## Na6Be2O5 [P-1]
GGA-PBE results
net magnetic moment μ: 0.0 Bohr magnetons per atom

## Cu2HfTe3 [C2/m]
HSE results
calculated smallest direct gap: 0.79 eV

## (1 1 2) L10 TaIr surface
r²SCAN results
work function Φ: 3.9 eV

## RbTlSe2 [I4/mcm]
r²SCAN+rVV10 results
volume per atom: 30 Å^3/atom

## Cs2CuBeF6 [P2_1/m]
r²SCAN results
ρ_calc: 3.74 g/cc
signed distance to the hull of all other phases (positive above): 67 meV atom⁻¹
cohesive energy: 4.24 eV per atom

## Cs2AgNbSe4 [Fddd]
HSE results
calculated band gap: 2.2 eV

## IrSeI [Pnma], no spin
optB86b-vdW results
calculated smallest direct gap: 0.81 eV

## Th3NbSn5 [P6_3/mcm]
r²SCAN results
ρ_calc: 9.54 g/cc
signed distance to the hull of all other phases (positive above): -9 meV atom⁻¹
cohesive energy: 5.06 eV per atom
DOS at the Fermi level: 0.43 per eV per atom